With r2SCAN+rVV10, we obtain for the BiPt11 (0 0 1) surface [C2/m, no. 12] a γ_surf of 1.10 J/m2.
Calculations on MgAl6C3O4 [R3] with r2SCAN meta-GGA yield a ρ of 3.02 g/cc, an E_hull (compound itself excluded from the hull) of 94 meV atom⁻¹ and a cohesive energy per atom of 5.75 eV/atom.
With r2SCAN meta-GGA, we obtain for the AcBO3 (1 0 0) surface [P21/m, no. 11] a γ_surf of 0.78 J/m2.
Calculations on Cu3Pd [Fm-3m, no. 225] with DFT (PBE) yield a net magnetic moment μ of 0.00 μ_B/atom.
Calculations on Al4Ba5Si4H6 [R3m, no. 160] with r2SCAN+rVV10 yield an E_f of -0.56 eV/atom.
Calculations on the anion-first In4PAs3/AlGa3Sb4 interface with AlGa3Sb4 under +0.6% strain with DFT (PBEsol) yield a magnitude of ε_barrier of 2.08 %.
Calculations on Pd5Ba [P6/mmm, no. 191] with r2SCAN meta-GGA yield a calculated E_gap of 0.00 eV.
Calculations on RuMnAs [P-62m, no. 189] with r2SCAN meta-GGA yield a highest magnetic moment on any atom of 3.90 μB, a magnitude of the spin polarization at the Fermi level of 50 % and a FM stabilisation energy against the most favourable competing order of 37 meV per magnetic atom.
Calculations on K2CuScCl6 [R3] with rev-vdW-DF2 yield a calculated E_gap of 2.29 eV.
With r2SCAN meta-GGA, we obtain for lithium indium oxide (LiInO2) [R-3m, no. 166] a hole self-trapping energy of 0.54 eV and a hole polaron level depth (ε_pol − E_VBM) of 1.74 eV.
With r2SCAN meta-GGA, we obtain for TiNb4Sn2Si [I4/mcm] a net magnetic moment μ of 0.00 μ_B/atom.
Calculations on titanium silicon carbide (Ti3SiC2) [P63/mmc, no. 194] with r2SCAN meta-GGA yield an E_f of -0.93 eV/atom.
With VASP (PBEsol), we obtain for a sample of BAs grown at 900 °C (anion share 1) with 10^18 Be and 10^16 O dopant atoms per cubic centimeter (remark: in holes, at the solubility limit) a base-10 logarithm of the doping limit per cm³ of 14.44.
With r2SCAN meta-GGA, we obtain for NiVP [Pnma, no. 62] a ρ of 6.79 g/cc and a N(EF) of 0.34 per eV per atom.
Calculations on HgPd3Te2 [P-3m1] with r2SCAN+rVV10 yield a volume per atom of 22.1 Å³/atom.
With our DFT code (r2SCAN), we obtain for a crystal of GaAs grown at anion share 0 and a temperature of 800 °C, with zinc doping of 10^17 per cm³ (remark: an upper limit) a log10 of the compensating charge concentration in cm⁻³ of 12.